First-principles data

formula	system	theory	remark	position of the slab's highest filled level prior to reaction, with the vacuum level set to zero [eV]	pre-reaction lowest unoccupied energy level of the slab with respect to vacuum [eV]
β-Si3N4(0001) with 6.0 F and 6.0 NH per nm²	etch step (*N)2SiF2 + HF(g) + NH3(g) → (*N)SiF3 + *NH + NH3(g) (HF breaking the Si-N back bond, with NH3 as the proton's relay; once the site has reacted with 1 HF; the site also has a dative bond to *NH2), 1.50 nm² cell	r2SCAN+rVV10	one edge is a state of the slab's back	-6.47	-1.90